Task: estimate the Tersoff (force field) result for wurtzite ZnO (P63mc) (+2.4% uniaxial strain along [0001], other dimensions held).
Answer: min. optical phonon freq. at Γ (imag. as negative) 60.69 cm-1

Task: estimate the DFT-PBEsol result for Fe6PtNi (P4/mmm).
Answer: magnetic moment 2.12 μB/atom

Task: estimate the PBE+U result for rhombohedral Ba7 Fe1 O12 Pt2 (R32, rhombohedral).
Answer: magnetic moment 0.18 μB/atom

Task: estimate the DFT-r2SCAN result for rhombohedral Bi1 S3 Sb1 (R3m, rhombohedral).
Answer: E_f 0.29 eV atom⁻¹

Q: What does rev-vdW-DF2 give for trigonal Se6 Sn1 V1 Zr1 (P3m1, trigonal)?
A: The E_f is -0.75 eV atom⁻¹.

Q: What does DFT-r2SCAN give for FeB-type MnB (Pnma) (spins alternating (010) planes) (remark: doubtful: it includes the strain energy of another functional's geometry)?
A: The total energy relative to the ferromagnetically initialized calculation is 255.0 meV per Mn atom.

Task: estimate the DFT-r2SCAN result for tetragonal C1 Ge1 Sn2 (P-4m2, tetragonal).
Answer: bulk modulus B_0 80 GPa

Task: estimate the PBE+D3(BJ) result for tetragonal O2 Sn1 Zn1 (P4/nmm, tetragonal).
Answer: theoretical smallest direct gap 1.472 eV